First-principles data

Calculations on SiHF₃ on Rh(111) with optB88-vdW//rev-vdW-DF2 (remark: the same calculation in rev-vdW-DF2 missed its lab check; some starts fell apart, so it may be short-lived) yield an adsorption energy (negative values indicate binding) of -0.30 eV and an E_form (ref. HF(g), SiH₄(g), H₂(g)) of -4.37 eV. Calculations on MoF₆ on chlorine-terminated monoclinic HfO₂(1̄11) with terminal and bridging Cl densities of 2.3 and 6.9 per nm² (adsorbed as the whole molecule, 0.76 per square nanometre) with HSE06-D3//r2SCAN+rVV10 (remark: not checked against measurements) yield an E_ads (negative for stable adsorption) of -0.41 eV.